Calculated properties

1. La3WO6(BO3) in P63, holes: r2SCAN+SOC (remark: The holes are so heavy that they may hop rather than move in bands, which the calculation assumes) thermoelectric power at 900 K and a carrier density of 1e+18 cm⁻³ 853 uV/K, thermoelectric power at 900 K and a carrier density of 1e+19 cm⁻³ 654 uV/K, thermoelectric power at 900 K and a carrier density of 1e+20 cm⁻³ 456 uV/K, thermoelectric power at 900 K and a carrier density of 1e+21 cm⁻³ 256 uV/K